Calculated properties

one adsorbed C atom on an Al(111) substrate by transition-state theory on r2SCAN+rVV10 (remark: this method missed its lab check on barriers; the prefactor is assumed, and may be tenfold off) → adatom hop rate per path along the easy diffusion direction at 25 °C 190 s⁻¹, adatom hop rate per path along the easy diffusion direction at 100 °C 31000 s⁻¹, adatom hop rate per path along the easy diffusion direction at 250 °C 1.1e+07 s⁻¹, adatom hop rate per path along the easy diffusion direction at 400 °C 3.1e+08 s⁻¹
free-standing (001) slab of nonpolar orthorhombic (Pbcn) ZrO2 with 6 cation layers, indexed in a 5.0 × 5.6 × 5.2 Å basis, double-sided H2O adsorption, 1 per side per 28 Å² cell by HSE06 on r2SCAN+rVV10 geometries (remark: the same calculation in r2SCAN+rVV10 missed its lab check; the Pbcn crystal isn't quite a minimum; it may have no barrier to the lower form; only metastable) → surface formation energy (mean of both faces, relative to the crystal and free H2O at 0 K) 0.8 J/m^2
dissociation of Al(CH3CH(CH2)CH3)2(Me-amd)* into Al(CH3CH(CH2)CH3)(Me-amd)* and CH3CH(CH2)CH3* on Al/Co-terminated CoAl(110), Me-amd: N,N'-dimethylacetamidinate by RPBE//rev-vdW-DF2 (remark: the program warned about an electronic state; the saddle has no imaginary mode on a rigid slab; the reactant is unbound in this method, so this means little) → forward activation barrier from the adsorbed reactant 0.57 eV
splitting of an adsorbed N2 molecule into 2 N adatoms on Rh(111) by r2SCAN+rVV10//rev-vdW-DF2 (remark: the same calculation in rev-vdW-DF2 missed its lab check; the slab's lower magnetic state isn't used) → forward activation barrier from the adsorbed reactant 2.21 eV, apparent activation energy relative to the gas-phase reactant 1.45 eV
bare Ru(0001), F atom (in F5W; bonded to W) of the adsorbed product of the step WF6 → WF5* + F*, coverage 0.99 per nm² by RPBE ΔSCF on r2SCAN+rVV10 geometries (remark: not checked against measurements; the product may have lower forms) → chemical shift of the fluorine 1s binding energy relative to fluorine bonded to tungsten in WF6 vapour, corrected by adding the work function of the adsorbate-free surface -3.90 eV
InGaZnO4 (amorphous, quench rate = 3 K/ps), O atom (bonded to 2 In and 1 Ga; 3.28 Å from the defect) at an O vacancy holding one H (charge -1; as H on metal; the missing O was bonded to 3 In; nearest metals In at 1.9 Å, In at 1.9 Å, In at 2.0 Å, Zn at 2.9 Å and Ga at 3.5 Å) by HSE06 on r2SCAN geometries (remark: such values missed their lab check; a learned potential made the glass; metals trap two of the electrons, and in HSE06 such forms are almost never as stable as charge +1; includes a lasting rearrangement of the glass) → ¹⁷O C_Q 5.48 MHz
SiH2I adsorbed on Si-terminated NbSi2(10-12) by rev-vdW-DF2 (remark: a bond is so stretched that an adsorbate may be little more than its pieces) → shortest Si_ads–Si_surf distance 2.41 Å, minimum bond length from adsorbed-species silicon to surface niobium 2.61 Å, minimum bond length from adsorbed-species hydrogen to surface niobium 1.93 Å, minimum bond length from adsorbed-species iodine to surface silicon 2.76 Å, minimum bond length from adsorbed-species iodine to surface niobium 3.04 Å, longest Si–H bond in the adsorbed species 1.72 Å
β-silicon nitride (space group No. 176), Si self-interstitial (Si(i)), total magnetization (μB): 0 for q = 0, 1 for q = -1 by HSE06 hybrid DFT (remark: the spin is unsure) → ΔQ (0/-1) 3.98 amu^½ Å, maximum displacement of any atom between the q = 0 and q = -1 geometries 0.65 Å